{"formula": "HfF4(100)", "case": "ligand transfer F* + AlCl(CH3)2 → Cl* + AlF(CH3)2, which hands Cl to a top Hf atom (originally bonded to 6 F), 1.52 nm² cell", "xc": "ωB97M-V//r2SCAN+rVV10", "remark": "r2SCAN+rVV10 missed its lab check on barriers; a higher saddle may lie on the way; a lower path may exist", "E_a from the adsorbed state [eV]": 0.23, "apparent activation barrier relative to the separated reactants [eV]": -1.59, "reverse barrier from the adsorbed products [eV]": 0.21, "overall barrier including desorption (largest rise from any state to a later one) [eV]": 1.82}
{"formula": "the (0001) twin boundary in WC-type MoP", "xc": "r²SCAN", "remark": "not checked against measurements", "specific grain boundary energy [J/m²]": 0.168, "excess volume per area, ΔV/A [angstrom]": 0.00}
{"formula": "HfZrO4", "sg": "Pc", "case": "interstitial N, polar orthorhombic phase, Hf and Zr in alternate (001) planes, charge +3, C1 symmetry, local vibrational mode: the highest of 2", "xc": "RPBE at r2SCAN's lattice", "remark": "its lab check passed, but had no case like this", "mode frequency (harmonic) [1/cm]": 986}
{"formula": "α-Al2O3", "sg": "R-3c", "case": "P on O's site, charge 0, spin 1/2, about C2 symmetry, nucleus: Al with 5 O at 1.78 to 2.12 Å and 1 P at 2.12 Å, 2.12 Å from the atom with the most spin, mean of 2 alike", "xc": "PBEsol on HSE06 geometries", "²⁷Al nuclear quadrupole coupling constant (NQCC) [MHz]": -17.3, "net unpaired spin inside the atomic Voronoi polyhedron [electrons]": 0.006}
{"formula": "H-terminated Si(111) (one H per surface Si atom)", "case": "etch step (*Si)GeH2Cl + HF(g) → *SiH + GeH2ClF(g) (HF breaking the last Ge-Si back bond), 1.15 nm² cell", "xc": "HSE06-D3(BJ)//r2SCAN+rVV10 with a CCSD(T) cluster correction", "remark": "not checked against measurements", "energy of adsorption before reaction (negative = favourable) [eV]": -0.24, "reaction energy ΔE_r (free reactants → free products) [eV]": 0.08, "adsorbed product complex energy with respect to the isolated reactants [eV]": -0.14, "E_des of the gaseous product [eV]": 0.22}
{"formula": "SiO2(101) (α-cristobalite, 4.9 single Si-OH/nm²)", "case": "ordered monolayer of the silanetriol C8H20O3Si (O-H* + R-Si(OH)3 → O-Si(OH)2R* + H2O, R = octyl), 4.9 molecules per nm², 2 per cell", "xc": "rev-vdW-DF2", "remark": "the silanes aren't cross-linked", "number of gauche defects in the tails [per cell]": 0, "average number of bonds between adsorbate and surface, N_b [per molecule]": 1, "mean Si_ads–O_surf bond length [angstrom]": 1.69}
{"formula": "R3m-phase InGaZnO4 doped on the Zn site at Zr/(Zr + Zn) = 25 at.% (3.1×10²¹ Zr atoms/cm³)", "case": "crystal with Ga and Zn in separate layers, periodic array of neutral dopants, at the undoped r2SCAN lattice, no spin-orbit coupling", "xc": "r²SCAN", "remark": "not checked against measurements", "impurity potential seen by electrons 2.69 eV from E_C at a crystal momentum transfer of 1.12 Å⁻¹ (rms matrix element × V_cell) [eV Å³]": 23}
{"formula": "polar dissociation of an isolated MoOBr molecule to MoBr⁺ and O⁻ by electron impact", "xc": "ωB97M-V//ωB97X-D3(BJ)", "remark": "not checked against measurements; unsure, as CCSD(T) disagrees", "thermodynamic threshold (T = 0 K) [eV]": 12.48}
{"formula": "CH2* → CH* + H* on Ir(111) precovered with 5.8 I/nm²", "case": "1.03 nm² cell", "xc": "optB88-vdW//rev-vdW-DF2", "remark": "the same calculation in rev-vdW-DF2 missed its lab check on clean surfaces' barriers; the saddle is mainly another motion than the bond's breaking; the clean surface's value is doubtful", "difference in gas-referenced transition-state energy between the covered and clean surfaces (covered − clean) [eV]": 0.45}
{"formula": "tantalum monoarsenide", "sg": "I41md, No. 109", "case": "free-standing [110] nanowire (d = 0.6 nm), 8 atoms per repeat, as Ta4As4, 300 K, current along the wire", "xc": "PBEsol + non-self-consistent spin-orbit coupling on rescaled r2SCAN geometries", "remark": "not checked against measurements; partly reconstructed from the ideal cut", "Sharvin conductance [G₀]": 3.00, "specific ballistic conductance G_b/A [×10¹⁵ S/m²]": 0.824, "(G_bal/A)/(G_bal/A)_bulk": 23.1, "electrical conductivity normalized to the bulk value for the same constant relaxation time": 49.8}
{"formula": "reaction Ru(cymene)(chd)* → Ru(cyclo[C(CH(CH3)2)CHCHC(CH2)CHCH])(chd)* + H* on Ru(0001) precovered with 0.6 cymene per nm²", "case": "1.59 nm² cell, chd: 1,3-cyclohexadiene, cymene: p-cymene", "xc": "harmonic transition-state theory on optB88-vdW//rev-vdW-DF2", "remark": "the same calculation in rev-vdW-DF2 missed its lab check on clean surfaces' barriers; may be too fast, as any rise to the separated fragments isn't counted", "log10 of the forward rate constant in s⁻¹ at 200 °C": 8.6, "log10 of the forward rate constant in s⁻¹ at 300 °C": 9.4, "log10 of the forward rate constant in s⁻¹ at 400 °C": 9.9}
{"formula": "amorphous In-Ga-Zn-O (In:Ga:Zn = 10:1:1)", "case": "O atom (bonded to 4 In at 2.09 to 2.22 Å), defect-free, quenched sample 4", "xc": "r²SCAN", "remark": "such values missed their lab check; a learned potential made the glass", "¹⁷O quadrupolar coupling constant C_Q [MHz]": -2.09, "η (EFG)": 0.80}
{"formula": "gaseous SnMe3Cl", "xc": "PBE0-D3(BJ)", "d_Sn-C (central atom-ligand bond) [angstrom]": 2.134, "d_Sn-Cl (central atom-ligand bond) [angstrom]": 2.362, "q_IAO of the central Sn [e]": 1.25, "central-atom Sn charge from Bader charge analysis [e]": 1.70}
{"formula": "anatase titanium(IV) oxide", "sg": "I41/amd, No. 141", "case": "Ru_{i}", "xc": "r²SCAN", "remark": "the guest may have taken a host atom's site", "net atomic charge of Ru from Bader analysis, defect charge state +5 [e]": 2.23, "net atomic charge of Ru from Bader analysis, defect charge state +4 [e]": 1.96}
{"formula": "gas-phase EI fragmentation pathway MoHF5 + e⁻ → MoHF4 + F⁺ + 2e⁻", "xc": "r2SCAN-D4//ωB97X-D3(BJ)", "remark": "not checked against measurements", "thermodynamic threshold (T = 0 K) [eV]": 21.33}
{"formula": "gas-phase dissociation GaMe(SiMe3) → GaMe + SiMe3", "xc": "ωB97M-V//ωB97X-D3(BJ)", "remark": "not checked against measurements", "bond dissociation energy (BDE) at 0 K [eV]": 1.22}